Simulation summary

When alpha-titanium (space group No. 194) (uniaxial strain ∥ [0001]: -2%) is calculated with PET-MAD-S 1.6 (machine-learned potential), the strain energy is 3.459 meV per atom and the stress along the uniaxial loading direction (positive for tension) is -3.225 GPa.
When tetragonal tantalum monophosphide (TaP) (space group No. 109) (uniaxial strain ∥ [110]: -2.4%) is calculated with revTPSS, the strain energy is 12.50 meV per atom and the stress along the uniaxial loading direction (positive for tension) is -10.76 GPa.
We ran r²SCAN on monoclinic ordered Rb0.5K1.5ZnAsH (space group No. 6) (uniaxial strain ∥ [001]: -2.4%) and found that its strain energy is 1.085 meV per atom and its stress along the uniaxial loading direction (positive for tension) is -0.544 GPa.
We ran PET-OMat-S (machine-learned potential) on trigonal AlInWO6 (space group No. 149) ((10-10) biaxial strain, ε = +1%) and found that its strain energy is 2.448 meV per atom and its mean in-plane stress (negative in compression) is 3.589 GPa.
We ran PBEsol on RbKAlF5 (space group Pmmm) (+1.5% shear strain between [010] and [100]) and found that its strain energy is 0.132 meV per atom and its shear stress τ is 0.165 GPa.
We ran PBEsol on Sc2O2S (space group P-3m1) (+3% biaxial strain in the (0001) plane) and found that its strain energy is 18.17 meV per atom and its mean in-plane stress (negative in compression) is 7.126 GPa.
When rhombohedral TeSeO6 (space group No. 148) (uniaxial strain ∥ [0001]: +2.4%) is calculated with PBEsol, the strain energy is 4.259 meV per atom and the stress along the uniaxial loading direction (positive for tension) is 5.468 GPa.
We ran PBEsol on trigonal ordered Sc0.25Al0.75N (space group No. 156) ((0001) biaxial strain, ε = -2%) and found that its strain energy is 10.37 meV per atom and its mean in-plane stress (negative in compression) is -7.520 GPa.
When monoclinic InAl3Ga2N6 (space group No. 8) ((001) biaxial strain, ε = -1.5%) is calculated with PBEsol, the strain energy is 6.708 meV per atom and the mean in-plane stress (negative in compression) is -6.385 GPa.
We ran PET-OMAD-S (machine-learned potential) on monoclinic Na2CaHfTe4 (space group No. 10) ((001) biaxial strain, ε = -2.4%) and found that its strain energy is 6.644 meV per atom and its mean in-plane stress (negative in compression) is -1.500 GPa.
We ran PET-MAD-S 1.6 (machine-learned potential) on BaNiPF (space group P4/nmm) (+1.6% biaxial strain in the (001) plane) and found that its strain energy is 3.063 meV per atom and its mean in-plane stress (negative in compression) is 1.613 GPa.
When tetragonal GaAl2BN4 (space group No. 121) ((001) in-plane biaxial strain of -3%, no out-of-plane cell relaxation) is calculated with PBEsol, the strain energy is 29.72 meV per atom and the mean in-plane stress (negative in compression) is -17.84 GPa.
We ran PBEsol on orthorhombic Sr2HfO4 (space group No. 55) ((001) biaxial strain, ε = -1.5%) and found that its strain energy is 5.140 meV per atom and its mean in-plane stress (negative in compression) is -3.826 GPa.
We ran MACE-MPA-0 (machine-learned potential) on orthorhombic strontium pyroantimonate (Sr2Sb2O7) (space group No. 74) ((001) biaxial strain, ε = -2.4%) and found that its strain energy is 14.97 meV per atom and its mean in-plane stress (negative in compression) is -7.373 GPa.
When TiNb2Mo3 (space group Cmm2) (+1.2% biaxial strain in the (100) plane) is calculated with MACE-MPA-0 (machine-learned potential), the strain energy is 5.323 meV per atom and the mean in-plane stress (negative in compression) is 4.171 GPa.
We ran GFN1-xTB (tight binding) on monoclinic ordered Si0.5Ge0.5 (space group No. 4) (uniaxial strain ∥ [100]: -2%) and found that its strain energy is 3.442 meV per atom and its stress along the uniaxial loading direction (positive for tension) is -2.598 GPa.
We ran PET-OMat-S (machine-learned potential) on wurtzite gallium mononitride (uniaxial strain ∥ [1-100]: -2.4%) and found that its strain energy is 6.344 meV per atom and its stress along the uniaxial loading direction (positive for tension) is -7.055 GPa.
We ran r2SCAN+D3(BJ) on BaMgPH (space group P63mc) (-3% biaxial strain in the (0001) plane) and found that its strain energy is 14.94 meV per atom and its mean in-plane stress (negative in compression) is -3.571 GPa.
When triclinic CdAlGaSe3Te (space group No. 1) ((100) biaxial strain, ε = +3%) is calculated with r²SCAN, the strain energy is 10.36 meV per atom and the mean in-plane stress (negative in compression) is 1.923 GPa.
We ran LDA on Hg2Mg2Se3Te (space group P-4m2) (-1.6% biaxial strain in the (100) plane) and found that its strain energy is 3.127 meV per atom and its mean in-plane stress (negative in compression) is -1.115 GPa.
When Rb2AuCuSe2 (space group C2/m) (+1% uniaxial strain along [001]) is calculated with r²SCAN, the strain energy is 0.407 meV per atom and the stress along the uniaxial loading direction (positive for tension) is 0.372 GPa.
When K3F2Br (space group Immm) (+3% uniaxial strain along [100]) is calculated with SG4, the strain energy is 1.122 meV per atom and the stress along the uniaxial loading direction (positive for tension) is 0.563 GPa.
We ran BLYP on zinc-blende boron monophosphide ((110) biaxial strain, ε = -3%) and found that its strain energy is 29.04 meV per atom and its mean in-plane stress (negative in compression) is -13.32 GPa.
We ran SevenNet-l3i5 (machine-learned potential) on trigonal CsRbTeF6 (space group No. 143) ((0001) biaxial strain, ε = +0.5%) and found that its strain energy is 0.113 meV per atom and its mean in-plane stress (negative in compression) is 0.180 GPa.